{"formula": "Ca7Pd2Au2", "sg": "Imm2", "case": "(0 1 0) surface, 7.6 Å thick layer", "xc": "r2SCAN", "surface energy per unit area [J m-2]": 0.77}